{"compound": "cubic Nb (niobium)", "space_group": "Im-3m, No. 229", "system": "Nb-site Ga impurity at the edge dislocation (b = 1/2⟨111⟩), dislocation with b = 1/2⟨111⟩ lying along ⟨112⟩ in the (110) slip plane, defect–image distance 8.0 Å along the line", "method": "DFT (PBEsol)", "distance from Ga to its nearest atom (at the core) [Å]": 2.59, "Löwdin charge of Ga (at the core) [e]": -0.78, "distance of its best site from the core's centre [Å]": 0.8, "excess Voronoi volume of its best site in the clean core [%]": -3.1}
{"compound": "cubic AlSb (aluminum antimonide)", "space_group": "F-43m, No. 216", "system": "substitutional Ga on the Al site at the Al-core 90° Shockley partial, Burgers vector 1/6⟨112⟩, line along ⟨110⟩, glide plane (111), core structure: glide set, with the double-period reconstruction, one defect per 17.5 Å of line", "method": "DFT (r2SCAN)", "distance from Ga to its nearest atom (in the bulk, charge 0) [Å]": 2.67, "Löwdin charge of Ga (in the bulk, charge 0) [e]": -0.16, "relaxation volume (in the bulk, charge 0) [Å³]": -1.2}